Calculated properties

1. Cs2LiInCl4 (space group P4mm), Se substituting for Cl (next to 1 Li), 1 in 16: DFT-PBEsol net spin moment of the cell 1 μB, largest spin moment on one atom 0.341 μB